Within r2SCAN, CrB-type MoB (remark: not checked against measurements) is found to have a Fermi surface area summed over both spins of 42.0 Å⁻², a mean Fermi velocity of 7.01 ×10⁵ m/s and a density of states at the Fermi level of 0.426 states/(eV atom).